Calculated properties

## gas-phase reaction GeCl3(NEt2) → GeCl3 + NEt2
a collision-limit estimate on PBE0-D3(BJ) results
remark: not checked against measurements
log10 of the upper limit to the high-pressure-limit rate constant (s⁻¹) at 200 °C: -11.1
log10 of the upper limit to the high-pressure-limit rate constant (s⁻¹) at 300 °C: -5.7
log10 of the upper limit to the high-pressure-limit rate constant (s⁻¹) at 400 °C: -2.0

## gas-phase reaction MoCpEt(CO)3 → MoEt(CO)3 + Cp
a collision-limit estimate on ωB97M(2)//PBE0-D3(BJ) results
remark: not checked against measurements
log10 of the upper limit to the high-pressure-limit rate constant (s⁻¹) at 200 °C: -25.3
log10 of the upper limit to the high-pressure-limit rate constant (s⁻¹) at 300 °C: -17.2
log10 of the upper limit to the high-pressure-limit rate constant (s⁻¹) at 400 °C: -11.5

## gas-phase reaction LaCp3(NH2Me) → LaCp3 + MeNH2
a collision-limit estimate on PBE0-D3(BJ) results
remark: not checked against measurements
log10 of the upper limit to the high-pressure-limit rate constant (s⁻¹) at 200 °C: 8.8
log10 of the upper limit to the high-pressure-limit rate constant (s⁻¹) at 300 °C: 10.4
log10 of the upper limit to the high-pressure-limit rate constant (s⁻¹) at 400 °C: 11.4

## gas-phase reaction Pb(NH2)2 → Pb(NH2) + NH2
a collision-limit estimate on ωB97M(2)//PBE0-D3(BJ) results
remark: not checked against measurements
log10 of the upper limit to the high-pressure-limit rate constant (s⁻¹) at 200 °C: -11.2
log10 of the upper limit to the high-pressure-limit rate constant (s⁻¹) at 300 °C: -6.3
log10 of the upper limit to the high-pressure-limit rate constant (s⁻¹) at 400 °C: -2.8

## gas-phase reaction Si(NEt2)(OMe)3 → Si(OMe)3 + NEt2
a collision-limit estimate on PBE0-D3(BJ) results
remark: not checked against measurements
log10 of the upper limit to the high-pressure-limit rate constant (s⁻¹) at 200 °C: -23.9
log10 of the upper limit to the high-pressure-limit rate constant (s⁻¹) at 300 °C: -16.2
log10 of the upper limit to the high-pressure-limit rate constant (s⁻¹) at 400 °C: -10.8

## gas-phase reaction Mn(hfac)2 → Mn(hfac) + hfac, hfac: hexafluoroacetylacetonato
a collision-limit estimate on PBE0-D3(BJ) results
remark: not checked against measurements
log10 of the upper limit to the high-pressure-limit rate constant (s⁻¹) at 200 °C: -29.7
log10 of the upper limit to the high-pressure-limit rate constant (s⁻¹) at 300 °C: -20.8
log10 of the upper limit to the high-pressure-limit rate constant (s⁻¹) at 400 °C: -14.5

## the gas-phase reaction SbH2F → SbH2 + F
a collision-limit estimate on ωB97M-V//PBE0-D3(BJ) results
remark: not checked against measurements
log10 of the upper limit to the high-pressure-limit rate constant (s⁻¹) at 200 °C: -30.0
log10 of the upper limit to the high-pressure-limit rate constant (s⁻¹) at 300 °C: -21.9
log10 of the upper limit to the high-pressure-limit rate constant (s⁻¹) at 400 °C: -16.2

## gas-phase reaction GaCl2(dmp) → GaCl2 + dmp, dmp: 3-dimethylaminopropyl
a collision-limit estimate on ωB97M-V//PBE0-D3(BJ) results
remark: not checked against measurements
log10 of the upper limit to the high-pressure-limit rate constant (s⁻¹) at 200 °C: -23.8
log10 of the upper limit to the high-pressure-limit rate constant (s⁻¹) at 300 °C: -15.9
log10 of the upper limit to the high-pressure-limit rate constant (s⁻¹) at 400 °C: -10.4

## gas-phase reaction InCl3(NHMe2) → InCl3 + HNMe2
a collision-limit estimate on ωB97M-V//PBE0-D3(BJ) results
remark: not checked against measurements
log10 of the upper limit to the high-pressure-limit rate constant (s⁻¹) at 200 °C: 2.2
log10 of the upper limit to the high-pressure-limit rate constant (s⁻¹) at 300 °C: 5.1
log10 of the upper limit to the high-pressure-limit rate constant (s⁻¹) at 400 °C: 7.0

## gas-phase reaction [AlCl2(NMe2)]2 → 2 AlCl2(NMe2)
a collision-limit estimate on ωB97M-V//PBE0-D3(BJ) results
remark: not checked against measurements
log10 of the upper limit to the high-pressure-limit rate constant (s⁻¹) at 200 °C: -10.0
log10 of the upper limit to the high-pressure-limit rate constant (s⁻¹) at 300 °C: -4.7
log10 of the upper limit to the high-pressure-limit rate constant (s⁻¹) at 400 °C: -1.0

## the gas-phase reaction In(NMe2)2(OH) → In(NMe2)2 + OH
a collision-limit estimate on ωB97M-V//PBE0-D3(BJ) results
remark: not checked against measurements
log10 of the upper limit to the high-pressure-limit rate constant (s⁻¹) at 200 °C: -22.6
log10 of the upper limit to the high-pressure-limit rate constant (s⁻¹) at 300 °C: -15.6
log10 of the upper limit to the high-pressure-limit rate constant (s⁻¹) at 400 °C: -10.7

## gas-phase reaction Zr(NMe2)3(iPr-amd) → Zr(NMe2)3 + iPr-amd, iPr-amd: N,N'-diisopropylacetamidinato
a collision-limit estimate on PBE0-D3(BJ) results
remark: not checked against measurements
log10 of the upper limit to the high-pressure-limit rate constant (s⁻¹) at 200 °C: -27.1
log10 of the upper limit to the high-pressure-limit rate constant (s⁻¹) at 300 °C: -18.7
log10 of the upper limit to the high-pressure-limit rate constant (s⁻¹) at 400 °C: -12.8

## gas-phase reaction Ga(NH2)2(NMe2) → Ga(NH2)2 + NMe2
a collision-limit estimate on ωB97M-V//PBE0-D3(BJ) results
remark: not checked against measurements
log10 of the upper limit to the high-pressure-limit rate constant (s⁻¹) at 200 °C: -15.3
log10 of the upper limit to the high-pressure-limit rate constant (s⁻¹) at 300 °C: -9.3
log10 of the upper limit to the high-pressure-limit rate constant (s⁻¹) at 400 °C: -5.1

## the gas-phase reaction InH2(NH2) → InH(NH2) + H
a collision-limit estimate on r2SCAN-D4//PBE0-D3(BJ) results
remark: not checked against measurements
log10 of the upper limit to the high-pressure-limit rate constant (s⁻¹) at 200 °C: -15.4
log10 of the upper limit to the high-pressure-limit rate constant (s⁻¹) at 300 °C: -9.8
log10 of the upper limit to the high-pressure-limit rate constant (s⁻¹) at 400 °C: -5.9

## gas-phase reaction GaCl2I → GaCl2 + I
a collision-limit estimate on ωB97M-V//PBE0-D3(BJ) results
remark: not checked against measurements
log10 of the upper limit to the high-pressure-limit rate constant (s⁻¹) at 200 °C: -13.0
log10 of the upper limit to the high-pressure-limit rate constant (s⁻¹) at 300 °C: -7.8
log10 of the upper limit to the high-pressure-limit rate constant (s⁻¹) at 400 °C: -4.2

## gas-phase reaction GaCpMe2 → GaMe2 + Cp
a collision-limit estimate on PBE0-D3(BJ) results
remark: not checked against measurements
log10 of the upper limit to the high-pressure-limit rate constant (s⁻¹) at 200 °C: -11.7
log10 of the upper limit to the high-pressure-limit rate constant (s⁻¹) at 300 °C: -6.2
log10 of the upper limit to the high-pressure-limit rate constant (s⁻¹) at 400 °C: -2.4